Relaxed structures from a DFT study of these cases:
- an N vacancy with added H near the interface of pseudomorphic Al0.25Ga0.75N on GaN(0001)
- an N vacancy near the interface of pseudomorphic Al0.25Ga0.75N on GaN(0001)

They can include metastable forms and reference structures, such as a clean host or a free molecule. Learned potentials proposed many of the starting structures, and made any amorphous part.

A periodic cell (Al20Ga140HN159), relaxed in r2SCAN:
320
Lattice="12.7344 0 0 0 11.0283 0 0 0 25.7721" pbc="T T T"
N 6.404 1.824 0.646
N 0.021 1.822 0.717
N 3.204 1.829 0.657
N 9.586 1.823 0.725
N 1.598 4.58 0.71
N 4.785 4.587 0.707
N 7.971 4.578 0.711
N 11.153 4.568 0.714
N 0.012 7.332 0.667
N 3.195 7.346 0.711
N 6.381 7.338 0.668
N 9.57 7.324 0.724
N 1.612 10.096 0.711
N 4.795 10.097 0.709
N 11.164 10.085 0.722
N 7.989 10.055 0.795
Ga 1.619 0.907 1.338
Ga 4.792 0.907 1.321
Ga 7.992 0.881 1.333
Ga 3.193 3.661 1.333
Ga 6.382 3.667 1.337
Ga 1.6 6.423 1.337
Ga 4.795 6.43 1.336
Ga 7.966 6.423 1.34
Ga 11.163 6.41 1.339
Ga 0.021 9.164 1.34
Ga 3.203 9.182 1.347
Ga 6.389 9.165 1.345
Ga 11.171 0.892 1.363
Ga 0.011 3.658 1.352
Ga 9.563 3.655 1.351
Ga 9.579 9.155 1.375
N 1.61 0.908 3.293
N 4.792 0.912 3.277
N 7.968 0.911 3.295
N 11.16 0.902 3.312
N 0.011 3.662 3.303
N 3.194 3.662 3.288
N 6.376 3.659 3.287
N 9.561 3.664 3.305
N 1.603 6.421 3.293
N 4.788 6.422 3.292
N 7.967 6.42 3.297
N 11.159 6.416 3.297
N 0.018 9.173 3.296
N 3.198 9.18 3.299
N 6.372 9.172 3.306
N 9.575 9.169 3.326
Ga 0.017 1.824 3.937
Ga 3.2 1.827 3.928
Ga 6.381 1.825 3.932
Ga 9.562 1.824 3.934
Ga 1.604 4.584 3.93
Ga 4.785 4.583 3.924
Ga 7.968 4.582 3.931
Ga 11.154 4.581 3.937
Ga 0.013 7.337 3.936
Ga 3.196 7.341 3.929
Ga 6.377 7.339 3.938
Ga 9.564 7.331 3.939
Ga 1.606 10.097 3.931
Ga 4.789 10.1 3.929
Ga 7.971 10.094 3.924
Ga 11.162 10.091 3.944
N 0.011 1.828 5.891
N 3.194 1.828 5.883
N 6.374 1.829 5.886
N 9.559 1.827 5.889
N 1.601 4.585 5.885
N 4.783 4.585 5.881
N 7.964 4.584 5.886
N 11.151 4.584 5.891
N 0.008 7.341 5.89
N 3.192 7.343 5.885
N 6.375 7.341 5.892
N 9.559 7.337 5.893
N 1.601 10.1 5.887
N 4.783 10.103 5.885
N 7.968 10.099 5.885
N 11.155 10.098 5.897
Ga 1.602 0.909 6.522
Ga 4.784 0.91 6.523
Ga 7.966 0.908 6.521
Ga 11.152 0.909 6.524
Ga 0.009 3.667 6.524
Ga 3.192 3.667 6.519
Ga 6.373 3.666 6.523
Ga 9.557 3.666 6.522
Ga 1.601 6.423 6.522
Ga 4.782 6.423 6.521
Ga 7.966 6.421 6.525
Ga 11.151 6.422 6.526
Ga 0.01 9.18 6.526
Ga 3.192 9.181 6.521
Ga 6.375 9.182 6.519
Ga 9.558 9.179 6.522
N 1.596 0.912 8.477
N 4.779 0.913 8.477
N 7.962 0.912 8.476
N 11.146 0.912 8.479
N 0.004 3.669 8.48
N 3.187 3.67 8.475
N 6.37 3.669 8.479
N 9.554 3.67 8.477
N 1.596 6.426 8.476
N 4.778 6.426 8.476
N 7.962 6.426 8.479
N 11.146 6.426 8.48
N 0.005 9.183 8.48
N 3.187 9.184 8.478
N 6.37 9.184 8.475
N 9.554 9.183 8.48
Ga 0.003 1.83 9.113
Ga 3.187 1.832 9.111
Ga 6.37 1.83 9.113
Ga 9.554 1.831 9.111
Ga 1.596 4.59 9.113
Ga 4.777 4.589 9.113
Ga 7.963 4.589 9.114
Ga 11.144 4.589 9.114
Ga 0.004 7.345 9.113
Ga 3.187 7.344 9.112
Ga 6.37 7.346 9.109
Ga 9.554 7.345 9.114
Ga 1.595 10.103 9.114
Ga 4.78 10.103 9.112
Ga 7.961 10.103 9.112
Ga 11.147 10.103 9.113
N 3.182 1.835 11.063
N 6.366 1.832 11.069
N 9.55 1.834 11.064
N 12.733 1.832 11.069
N 1.592 4.594 11.068
N 4.772 4.594 11.068
N 7.96 4.593 11.07
N 11.139 4.593 11.07
N -0.001 7.349 11.066
N 3.182 7.346 11.068
N 6.366 7.349 11.062
N 9.55 7.346 11.07
N 1.588 10.107 11.069
N 4.777 10.107 11.068
N 7.956 10.107 11.069
N 11.144 10.107 11.07
Ga 1.591 0.917 11.705
Ga 4.772 0.917 11.705
Ga 7.959 0.917 11.706
Ga 11.139 0.916 11.707
Ga 3.181 3.672 11.704
Ga 6.365 3.674 11.694
Ga 9.55 3.671 11.706
Ga 12.732 3.673 11.695
Ga 1.589 6.431 11.707
Ga 4.775 6.433 11.704
Ga 7.956 6.432 11.705
Ga 11.142 6.431 11.708
Ga 3.181 9.187 11.694
Ga 6.366 9.185 11.705
Ga 9.55 9.187 11.696
Ga 12.733 9.185 11.707
N 6.361 3.678 13.642
N 12.728 3.676 13.643
N 3.176 9.19 13.641
N 9.545 9.19 13.644
N 1.614 0.936 13.664
N 4.737 0.937 13.665
N 7.984 0.937 13.667
N 11.105 0.936 13.667
N 3.176 3.642 13.663
N 9.546 3.64 13.666
N 1.554 6.451 13.667
N 4.801 6.454 13.664
N 7.923 6.453 13.665
N 11.168 6.451 13.668
N 6.363 9.154 13.664
N 12.728 9.154 13.668
Al 3.174 1.84 14.263
Ga 6.36 1.839 14.278
Al 9.545 1.839 14.269
Ga 12.727 1.839 14.282
Ga 1.584 4.596 14.282
Ga 4.766 4.599 14.275
Ga 7.955 4.598 14.277
Ga 11.137 4.596 14.283
Ga 3.177 7.353 14.282
Al 6.362 7.353 14.268
Ga 9.546 7.353 14.284
Al 12.728 7.352 14.272
Ga 1.585 10.109 14.281
Ga 4.769 10.106 14.276
Ga 7.954 10.109 14.281
Ga 11.136 10.109 14.284
N 3.166 1.844 16.154
N 9.541 1.841 16.163
N 6.354 1.88 16.236
N 12.721 1.877 16.238
N 1.548 4.58 16.238
N 4.791 4.587 16.229
N 7.922 4.585 16.231
N 11.163 4.58 16.239
N 3.173 7.391 16.238
N 6.36 7.356 16.162
N 9.543 7.392 16.242
N 12.724 7.354 16.166
N 1.613 10.094 16.238
N 4.735 10.088 16.231
N 7.982 10.095 16.239
N 11.102 10.093 16.241
Ga 1.584 0.925 16.84
Ga 4.747 0.92 16.82
Ga 7.954 0.926 16.835
Ga 11.126 0.924 16.842
Ga 3.171 3.674 16.836
Al 6.355 3.693 16.818
Ga 9.54 3.674 16.84
Al 12.722 3.679 16.841
Ga 1.576 6.439 16.844
Ga 4.772 6.445 16.842
Ga 7.944 6.442 16.845
Ga 11.139 6.438 16.847
Al 3.173 9.193 16.837
Ga 6.358 9.187 16.841
Al 9.542 9.193 16.842
Ga 12.725 9.184 16.845
N 6.35 3.711 18.701
N 12.717 3.68 18.733
N 3.172 9.196 18.729
N 9.537 9.197 18.736
N 1.603 0.941 18.795
N 4.704 0.934 18.768
N 11.093 0.94 18.801
N 7.969 0.951 18.798
N 3.169 3.646 18.793
N 9.536 3.642 18.799
N 1.548 6.457 18.801
N 4.8 6.47 18.799
N 7.915 6.46 18.802
N 11.163 6.453 18.805
N 6.36 9.162 18.8
N 12.723 9.153 18.802
Ga 6.312 1.874 19.32
Al 3.159 1.845 19.391
Al 9.539 1.844 19.391
Ga 12.717 1.848 19.406
Ga 1.57 4.596 19.405
Ga 4.762 4.611 19.395
Ga 7.941 4.599 19.403
Ga 11.132 4.593 19.415
Ga 3.171 7.367 19.407
Al 6.36 7.364 19.413
Ga 9.541 7.363 19.412
Al 12.723 7.353 19.409
Ga 1.587 10.109 19.406
Ga 4.76 10.11 19.401
Ga 7.954 10.113 19.401
Ga 11.128 10.107 19.411
N 6.268 1.935 21.245
N 9.528 1.83 21.296
N 3.151 1.851 21.28
N 12.722 7.346 21.298
N 6.371 7.377 21.304
N 12.712 1.875 21.361
N 1.539 4.579 21.363
N 4.78 4.61 21.352
N 7.915 4.576 21.363
N 11.15 4.565 21.376
N 3.173 7.403 21.363
N 9.541 7.398 21.365
N 1.62 10.092 21.363
N 4.745 10.098 21.36
N 7.988 10.135 21.385
N 11.107 10.087 21.364
Ga 7.865 0.995 21.788
Ga 4.734 0.935 21.93
Al 6.332 3.708 21.94
Ga 1.579 0.924 21.966
Ga 11.126 0.909 21.978
Ga 3.168 3.681 21.962
Ga 9.528 3.651 21.994
Al 12.719 3.672 21.973
Ga 1.58 6.439 21.971
Ga 7.95 6.441 21.977
Ga 11.136 6.431 21.98
Ga 4.778 6.466 21.971
Ga -0.001 9.176 21.974
Al 3.185 9.2 21.971
Ga 6.378 9.208 22.011
Al 9.553 9.196 21.998
H 7.447 1.531 23.338
N 6.324 3.745 23.84
N 1.64 0.929 23.92
N 4.724 0.941 23.895
N 11.168 0.898 23.927
N 3.183 3.644 23.921
N 0 3.655 23.865
N 1.572 6.446 23.926
N 7.939 6.432 23.932
N 11.185 6.392 23.934
N 4.828 6.5 23.926
N 0.036 9.12 23.928
N 9.621 9.117 23.871
N 3.214 9.201 23.863
N 9.511 3.507 23.951
N 6.459 9.216 23.954
Ga 0.024 1.827 24.537
Al 3.175 1.842 24.531
Ga 6.248 1.937 24.487
Ga 11.127 4.528 24.536
Ga 1.582 4.588 24.53
Ga 4.755 4.648 24.529
Ga 7.956 4.569 24.533
Al 0.006 7.321 24.54
Ga 9.569 7.324 24.542
Ga 3.192 7.372 24.531
Al 6.411 7.395 24.542
Ga 1.619 10.097 24.53
Ga 4.825 10.104 24.529
Ga 11.174 10.063 24.536
Al 9.586 1.661 24.617
Ga 8.172 10.292 24.591

A periodic cell (Al20Ga140HN159, charge +4), relaxed in r2SCAN:
320
Lattice="12.7344 0 0 0 11.0283 0 0 0 25.7721" pbc="T T T"
H 9.57 0.566 0.197
N 9.506 1.553 0.493
N 3.179 1.839 0.649
N 0.005 7.346 0.65
N 6.354 7.348 0.65
N 0.009 1.849 0.69
N 6.329 1.854 0.71
N 1.589 4.593 0.698
N 4.775 4.592 0.698
N 7.949 4.59 0.702
N 11.147 4.583 0.686
N 3.18 7.352 0.698
N 9.549 7.353 0.7
N 1.59 10.109 0.699
N 4.765 10.107 0.71
N 7.942 10.092 0.716
N 11.146 10.103 0.705
Ga 1.592 6.431 1.349
Ga 1.613 0.912 1.355
Ga 4.711 0.897 1.383
Ga 7.835 0.895 1.396
Ga 11.281 0.867 1.426
Ga 0.021 3.679 1.371
Ga 3.175 3.671 1.352
Ga 6.348 3.713 1.401
Ga 4.758 6.435 1.356
Ga 7.932 6.473 1.359
Ga 11.171 6.467 1.356
Ga 0.022 9.165 1.352
Ga 3.167 9.178 1.365
Ga 6.311 9.156 1.383
Ga 9.58 9.17 1.4
Ga 9.55 3.932 1.455
N 1.587 0.92 3.29
N 4.767 0.918 3.302
N 7.944 0.92 3.288
N 11.141 0.921 3.311
N 3.18 3.671 3.289
N 6.362 3.675 3.313
N 9.546 3.672 3.307
N 12.732 3.674 3.299
N 1.586 6.433 3.289
N 4.773 6.432 3.292
N 7.953 6.43 3.291
N 11.139 6.429 3.289
N 3.178 9.19 3.299
N 6.361 9.185 3.302
N 9.546 9.189 3.312
N 12.728 9.187 3.289
Ga 0.014 1.846 3.975
Ga 3.173 1.842 3.966
Ga 6.346 1.841 3.977
Ga 9.543 1.827 3.961
Ga 1.595 4.6 3.955
Ga 4.758 4.6 3.963
Ga 7.935 4.605 3.984
Ga 11.166 4.602 3.978
Ga 6.356 7.345 3.968
Ga 9.547 7.343 3.966
Ga 0.004 7.351 3.959
Ga 3.177 7.351 3.955
Ga 1.588 10.107 3.956
Ga 4.762 10.104 3.967
Ga 7.949 10.098 3.969
Ga 11.147 10.094 3.974
N 3.179 1.838 5.897
N 6.363 1.838 5.9
N 9.544 1.838 5.885
N 12.731 1.839 5.9
N 1.589 4.595 5.89
N 4.771 4.595 5.895
N 7.956 4.595 5.902
N 11.139 4.594 5.899
N 3.18 7.351 5.891
N 6.365 7.351 5.897
N 9.547 7.351 5.895
N 12.729 7.352 5.892
N 1.587 10.109 5.891
N 4.772 10.109 5.897
N 7.955 10.111 5.894
N 11.139 10.109 5.898
Ga 1.589 6.433 6.546
Ga 3.178 9.188 6.549
Ga 1.59 0.916 6.553
Ga 4.768 0.917 6.554
Ga 7.954 0.918 6.555
Ga 11.139 0.919 6.551
Ga 0.002 3.677 6.556
Ga 3.179 3.676 6.551
Ga 6.358 3.677 6.558
Ga 9.548 3.675 6.554
Ga 4.769 6.433 6.55
Ga 7.955 6.436 6.557
Ga 11.14 6.436 6.553
Ga 0 9.189 6.551
Ga 6.361 9.19 6.553
Ga 9.547 9.189 6.554
N 1.589 0.919 8.49
N 4.773 0.919 8.491
N 7.957 0.919 8.49
N 11.138 0.92 8.488
N 3.181 3.677 8.489
N 6.364 3.676 8.495
N 9.548 3.675 8.489
N 12.731 3.677 8.493
N 1.589 6.433 8.485
N 4.773 6.433 8.489
N 7.957 6.433 8.493
N 11.139 6.433 8.489
N 3.181 9.191 8.49
N 6.365 9.191 8.49
N 9.547 9.191 8.492
N 12.731 9.191 8.488
Ga 3.181 1.839 9.133
Ga 6.364 1.836 9.138
Ga 9.548 1.838 9.137
Ga 12.731 1.837 9.135
Ga 1.591 4.597 9.134
Ga 4.771 4.597 9.136
Ga 7.958 4.595 9.138
Ga 11.139 4.596 9.136
Ga 3.18 7.351 9.132
Ga 6.364 7.353 9.134
Ga 9.549 7.352 9.137
Ga 12.733 7.352 9.131
Ga 1.588 10.11 9.134
Ga 4.773 10.11 9.136
Ga 7.955 10.11 9.138
Ga 11.141 10.11 9.135
N 3.183 1.839 11.078
N 6.367 1.836 11.086
N 9.548 1.839 11.081
N 12.731 1.836 11.082
N 1.592 4.597 11.08
N 4.773 4.597 11.083
N 7.96 4.596 11.085
N 11.137 4.597 11.083
N 3.182 7.35 11.079
N 6.366 7.354 11.078
N 9.549 7.352 11.084
N 12.733 7.353 11.075
N 1.588 10.111 11.081
N 4.777 10.112 11.084
N 7.955 10.113 11.086
N 11.142 10.112 11.084
Ga 1.591 0.92 11.716
Ga 4.772 0.921 11.72
Ga 7.959 0.921 11.724
Ga 11.139 0.921 11.721
Ga -0.001 3.677 11.705
Ga 3.181 3.676 11.716
Ga 6.365 3.676 11.71
Ga 9.55 3.675 11.722
Ga 1.589 6.435 11.716
Ga 4.774 6.435 11.717
Ga 7.956 6.435 11.718
Ga 11.143 6.435 11.717
Ga 3.181 9.19 11.705
Ga 6.366 9.19 11.72
Ga 9.549 9.192 11.71
Ga 12.733 9.189 11.716
N 1.622 0.938 13.676
N 4.746 0.939 13.683
N 7.989 0.938 13.69
N 11.11 0.939 13.684
N 3.182 3.643 13.676
N 9.55 3.64 13.685
N 0 3.678 13.653
N 6.366 3.676 13.661
N 1.56 6.453 13.675
N 4.805 6.453 13.676
N 7.928 6.452 13.678
N 11.173 6.453 13.677
N -0.001 9.156 13.676
N 3.182 9.191 13.652
N 6.368 9.157 13.684
N 9.548 9.193 13.661
Ga 0.002 1.841 14.278
Al 3.181 1.841 14.267
Ga 6.367 1.839 14.287
Al 9.551 1.839 14.278
Ga 1.591 4.598 14.278
Ga 4.772 4.598 14.278
Ga 7.959 4.598 14.279
Ga 11.145 4.598 14.279
Al 0.001 7.354 14.268
Ga 3.182 7.353 14.279
Al 6.366 7.351 14.268
Ga 9.551 7.351 14.278
Ga 1.591 10.111 14.278
Ga 4.772 10.109 14.276
Ga 7.958 10.111 14.287
Ga 11.145 10.11 14.278
N 3.182 1.842 16.167
N 9.549 1.839 16.193
N 0.003 1.877 16.244
N 1.562 4.58 16.243
N 4.804 4.58 16.243
N 7.929 4.582 16.247
N 11.176 4.581 16.245
N 0.002 7.354 16.169
N 3.183 7.389 16.243
N 6.366 7.351 16.17
N 9.552 7.387 16.244
N 1.623 10.094 16.243
N 4.741 10.091 16.243
N 11.115 10.092 16.245
N 6.37 1.874 16.269
N 7.989 10.096 16.269
Ga 1.598 0.922 16.824
Ga 4.757 0.919 16.815
Ga 7.966 0.925 16.833
Ga 11.15 0.919 16.82
Al 0.004 3.68 16.824
Ga 3.182 3.673 16.826
Al 6.365 3.69 16.818
Ga 9.554 3.685 16.82
Ga 1.587 6.437 16.827
Ga 4.776 6.438 16.827
Ga 7.954 6.442 16.826
Ga 11.152 6.44 16.826
Ga 0.005 9.184 16.825
Al 3.179 9.189 16.824
Ga 6.355 9.178 16.816
Al 9.561 9.186 16.818
N 0.005 3.68 18.728
N 6.364 3.697 18.727
N 3.183 9.191 18.728
N 9.565 9.181 18.726
N 1.627 0.937 18.796
N 4.728 0.933 18.794
N 11.126 0.936 18.798
N 3.184 3.64 18.799
N 9.557 3.658 18.8
N 1.561 6.454 18.797
N 4.804 6.454 18.8
N 7.927 6.458 18.803
N 11.181 6.458 18.8
N 6.353 9.143 18.796
N 0.004 9.154 18.798
N 7.993 0.94 18.889
Ga 6.312 1.877 19.315
Al 9.601 1.869 19.336
Ga 7.963 10.044 19.315
Al 3.173 1.844 19.379
Ga 0.017 1.851 19.371
Ga 1.591 4.599 19.38
Ga 4.767 4.603 19.38
Ga 7.955 4.604 19.374
Ga 11.165 4.606 19.373
Al 6.36 7.342 19.382
Ga 9.558 7.349 19.381
Al 0.008 7.356 19.381
Ga 3.179 7.361 19.38
Ga 1.598 10.107 19.377
Ga 4.759 10.102 19.376
Ga 11.151 10.103 19.374
N 3.187 1.841 21.284
N 0.011 1.883 21.349
N 9.582 1.86 21.287
N 0.007 7.358 21.283
N 6.366 7.351 21.289
Ga 7.956 0.919 21.404
N 6.347 1.887 21.356
N 1.564 4.58 21.357
N 4.81 4.575 21.359
N 7.926 4.581 21.361
N 11.185 4.586 21.355
N 3.183 7.394 21.354
N 9.55 7.396 21.363
N 1.628 10.091 21.353
N 4.743 10.092 21.359
N 7.987 10.07 21.358
N 11.111 10.09 21.357
Ga 1.603 0.917 21.924
Ga 4.752 0.913 21.923
Ga 11.174 0.912 21.905
Al 0.011 3.682 21.937
Ga 3.181 3.673 21.938
Al 6.366 3.692 21.932
Ga 9.558 3.708 21.905
Ga 1.59 6.438 21.942
Ga 4.769 6.437 21.929
Ga 7.952 6.446 21.939
Ga 11.161 6.451 21.923
Ga 0.013 9.182 21.937
Al 3.178 9.187 21.947
Ga 6.346 9.174 21.924
Al 9.564 9.191 21.935
N 6.378 3.69 23.849
N 1.635 0.921 23.897
N 4.721 0.925 23.905
N 11.156 0.927 23.88
N 3.183 3.628 23.914
N 0.002 3.676 23.851
N 9.561 3.704 23.896
N 1.558 6.454 23.911
N 4.79 6.452 23.901
N 7.921 6.46 23.921
N 11.194 6.482 23.901
N 6.336 9.128 23.906
N 0.007 9.154 23.909
N 3.186 9.191 23.851
N 9.562 9.203 23.854
Ga 0.08 1.849 24.511
Al 3.135 1.84 24.528
Ga 1.596 4.607 24.521
Ga 4.726 4.637 24.525
Ga 7.954 4.616 24.528
Ga 11.208 4.665 24.503
Al 6.329 7.301 24.528
Ga 9.575 7.311 24.524
Al 0.022 7.365 24.525
Ga 3.168 7.362 24.522
Ga 1.601 10.098 24.522
Ga 4.745 10.093 24.546
Ga 11.18 10.095 24.526
Ga 6.02 2.04 24.643
Al 9.961 2.091 24.563
Ga 7.946 9.703 24.649

A periodic cell (Al20Ga140HN159, charge +4), relaxed in r2SCAN:
320
Lattice="12.7344 0 0 0 11.0283 0 0 0 25.7721" pbc="T T T"
N 3.183 1.832 0.648
N 6.37 1.842 0.708
N 12.718 1.84 0.696
N 9.562 1.862 0.71
N 1.587 4.588 0.698
N 4.779 4.589 0.698
N 7.957 4.602 0.715
N 11.14 4.597 0.703
N 0.002 7.353 0.656
N 3.183 7.351 0.7
N 6.365 7.357 0.653
N 9.55 7.357 0.701
N 1.593 10.107 0.706
N 4.772 10.107 0.709
N 7.965 10.108 0.709
N 11.147 10.103 0.724
Ga 1.614 0.9 1.375
Ga 4.745 0.899 1.383
Ga 7.963 0.924 1.355
Ga 11.155 0.891 1.401
Ga 3.181 3.67 1.357
Ga 6.369 3.714 1.397
Ga 9.542 3.731 1.419
Ga 12.733 3.704 1.389
Ga 1.589 6.437 1.356
Ga 4.772 6.437 1.358
Ga 7.947 6.451 1.366
Ga 11.157 6.45 1.366
Ga 0.02 9.169 1.374
Ga 3.178 9.178 1.371
Ga 6.331 9.169 1.386
Ga 9.577 9.171 1.405
N 1.592 0.922 3.296
N 4.774 0.921 3.3
N 7.962 0.92 3.276
N 11.145 0.919 3.308
N 3.184 3.673 3.29
N 6.369 3.677 3.311
N 9.551 3.682 3.324
N 12.733 3.676 3.306
N 1.59 6.433 3.291
N 4.779 6.434 3.292
N 7.957 6.437 3.297
N 11.144 6.436 3.297
N 0.002 9.188 3.302
N 3.184 9.191 3.301
N 6.368 9.19 3.303
N 9.552 9.191 3.314
Ga 0.006 1.842 3.97
Ga 3.183 1.844 3.966
Ga 6.368 1.838 3.962
Ga 9.55 1.839 3.968
Ga 1.597 4.599 3.958
Ga 4.769 4.599 3.96
Ga 7.954 4.605 3.976
Ga 11.149 4.604 3.975
Ga 6.365 7.349 3.967
Ga 9.551 7.346 3.968
Ga 0.004 7.35 3.964
Ga 3.183 7.35 3.956
Ga 1.594 10.107 3.963
Ga 4.771 10.107 3.966
Ga 7.957 10.111 3.964
Ga 11.151 10.104 3.974
N 0.001 1.839 5.898
N 3.184 1.838 5.896
N 6.37 1.837 5.892
N 9.55 1.837 5.896
N 1.593 4.595 5.892
N 4.775 4.595 5.894
N 7.958 4.597 5.904
N 11.144 4.597 5.902
N 0.001 7.352 5.897
N 3.184 7.352 5.891
N 6.368 7.353 5.898
N 9.551 7.352 5.899
N 1.593 10.111 5.896
N 4.776 10.11 5.896
N 7.959 10.112 5.894
N 11.144 10.11 5.901
Ga 4.776 0.919 6.549
Ga 3.184 3.677 6.548
Ga 1.594 6.433 6.546
Ga 4.774 6.434 6.548
Ga 3.184 9.189 6.548
Ga 6.367 9.191 6.55
Ga 1.593 0.919 6.551
Ga 7.959 0.919 6.553
Ga 11.143 0.92 6.552
Ga 0.003 3.678 6.552
Ga 6.365 3.676 6.551
Ga 9.551 3.677 6.552
Ga 7.959 6.436 6.554
Ga 11.144 6.436 6.553
Ga 0.003 9.19 6.551
Ga 9.55 9.191 6.552
N 1.592 0.919 8.489
N 4.777 0.919 8.488
N 7.959 0.919 8.491
N 11.142 0.92 8.491
N 0.001 3.676 8.493
N 3.184 3.676 8.488
N 6.367 3.675 8.492
N 9.551 3.675 8.491
N 1.593 6.433 8.486
N 4.776 6.433 8.488
N 7.959 6.433 8.493
N 11.142 6.434 8.492
N 0 9.191 8.49
N 3.185 9.19 8.49
N 6.368 9.191 8.489
N 9.55 9.191 8.493
Ga 0.001 1.837 9.133
Ga 3.185 1.838 9.129
Ga 6.367 1.837 9.134
Ga 9.551 1.838 9.133
Ga 1.594 4.596 9.131
Ga 4.775 4.596 9.131
Ga 7.96 4.595 9.133
Ga 11.142 4.596 9.133
Ga 0.002 7.352 9.129
Ga 3.184 7.351 9.13
Ga 6.367 7.353 9.13
Ga 9.551 7.352 9.134
Ga 1.592 10.11 9.131
Ga 4.777 10.11 9.132
Ga 7.958 10.11 9.135
Ga 11.144 10.11 9.134
N 0 1.835 11.083
N 3.185 1.838 11.076
N 6.369 1.835 11.085
N 9.55 1.837 11.081
N 1.595 4.596 11.08
N 4.774 4.596 11.081
N 7.962 4.595 11.084
N 11.14 4.596 11.083
N 3.184 7.349 11.079
N 0.001 7.352 11.075
N 6.367 7.353 11.077
N 9.551 7.351 11.083
N 1.59 10.11 11.08
N 4.779 10.111 11.083
N 7.957 10.112 11.086
N 11.145 10.111 11.085
Ga 1.594 0.919 11.713
Ga 4.774 0.92 11.716
Ga 7.961 0.92 11.719
Ga 11.141 0.92 11.718
Ga 0.001 3.676 11.702
Ga 3.184 3.674 11.713
Ga 6.367 3.675 11.705
Ga 9.552 3.673 11.717
Ga 1.591 6.434 11.713
Ga 4.776 6.434 11.712
Ga 7.957 6.434 11.712
Ga 11.145 6.434 11.712
Ga 0.001 9.188 11.713
Ga 3.184 9.189 11.701
Ga 6.368 9.188 11.716
Ga 9.551 9.191 11.706
N 1.623 0.936 13.675
N 4.746 0.937 13.682
N 7.99 0.936 13.688
N 11.111 0.937 13.684
N 3.183 3.64 13.674
N 9.552 3.638 13.683
N 0.002 3.676 13.652
N 6.366 3.674 13.658
N 1.562 6.45 13.674
N 4.806 6.451 13.674
N 7.928 6.45 13.674
N 11.175 6.451 13.674
N 0.001 9.154 13.675
N 3.183 9.189 13.651
N 6.369 9.155 13.681
N 9.549 9.19 13.66
Ga 0.003 1.839 14.274
Al 3.182 1.84 14.263
Ga 6.367 1.838 14.28
Al 9.551 1.837 14.274
Ga 1.593 4.596 14.275
Ga 4.772 4.596 14.273
Ga 7.959 4.596 14.271
Ga 11.147 4.596 14.272
Al 6.366 7.349 14.263
Ga 9.552 7.348 14.272
Al 0.002 7.351 14.264
Ga 3.183 7.351 14.275
Ga 1.593 10.108 14.273
Ga 4.773 10.107 14.272
Ga 7.959 10.108 14.28
Ga 11.146 10.107 14.273
N 3.181 1.84 16.166
N 9.548 1.836 16.192
N 0.003 1.874 16.244
N 1.562 4.577 16.243
N 4.803 4.578 16.241
N 7.927 4.58 16.24
N 11.178 4.579 16.24
N 6.366 7.347 16.166
N 0.003 7.35 16.166
N 3.183 7.386 16.242
N 9.552 7.382 16.24
N 1.624 10.091 16.242
N 4.741 10.088 16.241
N 11.116 10.088 16.244
N 6.368 1.871 16.266
N 7.988 10.092 16.265
Ga 1.599 0.919 16.819
Ga 4.756 0.915 16.809
Ga 7.962 0.92 16.823
Ga 11.15 0.915 16.811
Al 0.004 3.678 16.82
Ga 3.182 3.671 16.823
Al 6.364 3.688 16.811
Ga 9.553 3.687 16.808
Ga 1.588 6.434 16.824
Ga 4.776 6.435 16.823
Ga 7.953 6.437 16.82
Ga 11.153 6.437 16.82
Ga 0.007 9.179 16.818
Al 3.18 9.186 16.821
Ga 6.354 9.174 16.811
Al 9.56 9.18 16.809
N 0.004 3.677 18.73
N 6.363 3.696 18.721
N 3.182 9.188 18.727
N 9.563 9.172 18.719
N 1.627 0.933 18.799
N 4.724 0.928 18.79
N 11.125 0.931 18.797
N 3.183 3.636 18.799
N 9.555 3.661 18.784
N 1.561 6.45 18.798
N 4.803 6.451 18.798
N 7.925 6.452 18.798
N 11.182 6.453 18.797
N 0.006 9.148 18.793
N 6.352 9.138 18.793
N 7.987 0.934 18.885
Ga 6.304 1.878 19.303
Al 9.594 1.874 19.309
Ga 7.962 10.036 19.306
Ga 0.018 1.849 19.355
Al 3.174 1.841 19.377
Ga 1.591 4.597 19.377
Ga 4.767 4.601 19.378
Ga 7.955 4.6 19.372
Ga 11.159 4.601 19.371
Al 6.36 7.337 19.38
Ga 9.556 7.337 19.372
Al 0.007 7.351 19.378
Ga 3.18 7.357 19.378
Ga 1.598 10.101 19.374
Ga 4.76 10.098 19.373
Ga 11.149 10.089 19.355
N 9.573 1.867 21.248
N 3.186 1.838 21.286
N 6.343 1.886 21.344
N 6.367 7.347 21.286
N 0.004 7.355 21.282
N 11.107 10.08 21.343
Ga 7.95 0.919 21.366
N 0.009 1.878 21.36
N 1.561 4.576 21.359
N 4.809 4.573 21.357
N 7.928 4.571 21.357
N 11.18 4.577 21.356
N 3.183 7.392 21.354
N 9.549 7.379 21.352
N 1.625 10.089 21.355
N 4.744 10.088 21.358
N 7.993 10.066 21.354
Ga 11.162 0.916 21.807
Ga 1.606 0.912 21.915
Ga 4.757 0.909 21.921
Al 0.005 3.684 21.928
Ga 3.183 3.672 21.937
Al 6.368 3.688 21.932
Ga 9.555 3.695 21.924
Ga 1.59 6.439 21.937
Ga 4.771 6.435 21.931
Ga 7.95 6.434 21.94
Ga 11.159 6.441 21.925
Ga 0.008 9.179 21.936
Al 3.18 9.184 21.948
Ga 6.349 9.169 21.926
Al 9.561 9.165 21.923
H 9.861 0.388 23.509
N 10.761 0.796 23.813
N 6.378 3.685 23.845
N 12.724 3.682 23.847
N 9.555 9.161 23.845
N 1.638 0.92 23.897
N 4.736 0.922 23.902
N 3.181 3.624 23.914
N 9.562 3.697 23.906
N 4.79 6.449 23.901
N 7.914 6.448 23.916
N 1.558 6.461 23.907
N 11.196 6.478 23.899
N 6.341 9.124 23.904
N 0.005 9.158 23.911
N 3.185 9.197 23.852
Al 3.176 1.834 24.531
Ga 1.619 4.636 24.531
Ga 4.736 4.633 24.531
Ga 11.189 4.676 24.539
Al 6.332 7.296 24.537
Ga 9.563 7.284 24.533
Al 0.02 7.36 24.537
Ga 3.176 7.366 24.528
Ga 1.602 10.086 24.54
Ga 0.284 1.99 24.617
Ga 7.949 4.614 24.555
Ga 11.162 10.001 24.589
Ga 4.755 10.089 24.55
Ga 6.043 2.035 24.651
Al 9.926 2.15 24.75
Ga 7.951 9.687 24.663
